DFT results

Within DD-PBE0 on HSE06 geometries, Si on a lattice site adjacent to a single vacancy in diamond (carbon) (charge +1, spin 1/2, about C2h symmetry, nucleus: Si with 6 C at 1.98 to 2.00 Å, part of the defect, 1.98 Å from the atom with the most spin) (remark: the isotropic part lacks core polarization) is found to have a ²⁹Si isotropic hyperfine coupling constant of 86.3 MHz and a ²⁹Si anisotropic hyperfine parameter b (with A∥ = a + 2b) of 1.87 MHz.